{"formula": "SiF2(ads) on bare monoclinic-phase ZrO2(-111)", "case": "molecularly adsorbed at 0.75 per nm²", "xc": "r2SCAN+rVV10", "remark": "not checked against measurements; electrons probably enter the slab's conduction band, so it's sensitive to the cell and method; a bond of the surface opens", "E_slab+ads − E_slab − E_ads,free [eV]": -1.60}
{"formula": "Ru(acac)2(CO)2 adsorbed on Ru(0001) precovered with 23.9 B per nm²", "case": "1.59 nm² cell, acac: acetylacetonate", "xc": "rev-vdW-DF2", "remark": "this method missed its lab check on clean surfaces; the surface itself rearranges; the search may have missed a lower arrangement of the layer", "chemisorption or physisorption energy (negative if bound) [eV]": -1.96, "change in E_ads with respect to the pristine surface (positive = less strongly bound) [eV]": 0.92}
{"formula": "HI on the (111) surface of iridium precovered with 7.8 chlorine atoms per nm²", "case": "slab cell with a surface area of 1.03 nm²", "xc": "rev-vdW-DF2", "remark": "this method missed its lab check on clean surfaces; the layer rearranges into a higher form than its reference, and a lower one may exist; the search may have missed a lower arrangement of the layer", "chemisorption or physisorption energy (negative if bound) [eV]": -0.37}
{"formula": "Al(CH3)2Cl adsorbed on Al-terminated θ-CuAl2(001) precovered with 2.2 dmap per nm²", "case": "1.83 nm² cell, dmap: 1-dimethylamino-2-propoxide", "xc": "r2SCAN+rVV10//rev-vdW-DF2", "remark": "the same calculation in rev-vdW-DF2 missed its lab check on clean surfaces; the surface itself rearranges", "chemisorption or physisorption energy (negative if bound) [eV]": -1.51}
{"formula": "SiHCl3 on Si-terminated NiSi2(111) with a preadsorbed PF3 density of 1.7 × 10¹⁴ cm⁻²", "case": "slab cell with a surface area of 1.15 nm²", "xc": "optB88-vdW//rev-vdW-DF2", "remark": "the same calculation in rev-vdW-DF2 missed its lab check on clean surfaces", "chemisorption or physisorption energy (negative if bound) [eV]": -0.59, "change in E_ads with respect to the pristine surface (positive = less strongly bound) [eV]": -0.09}
{"formula": "cyclohexa-1,3-diene on Mo(110) pre-covered with CH2CHCHCH2 at 1.8 per nm²", "case": "1.12 nm² cell, chd: 1,3-cyclohexadiene", "xc": "optB88-vdW//rev-vdW-DF2", "remark": "the same calculation in rev-vdW-DF2 missed its lab check on clean surfaces; the layer has a lower arrangement that the search missed", "chemisorption or physisorption energy (negative if bound) [eV]": -2.29, "change in E_ads with respect to the pristine surface (positive = less strongly bound) [eV]": 0.16}
{"formula": "AlH3(N(CH3)3) adsorbed on Al/Ir-terminated IrAl(110) precovered with 15.6 Ir per nm²", "case": "slab cell with a surface area of 1.02 nm²", "xc": "optB88-vdW//rev-vdW-DF2", "remark": "the same calculation in rev-vdW-DF2 missed its lab check on clean surfaces; a bond is so stretched that an adsorbate may be little more than its pieces; an adsorbed state may be short-lived; it may split as it lands", "chemisorption or physisorption energy (negative if bound) [eV]": -3.87}
{"formula": "NF3 adsorbed on Si(111) with monolayer CH3 termination of the top Si atoms", "case": "molecularly adsorbed at 0.87 per nm²", "xc": "HSE06-D3//r2SCAN+rVV10", "remark": "not checked against measurements", "E_slab+ads − E_slab − E_ads,free [eV]": -0.08}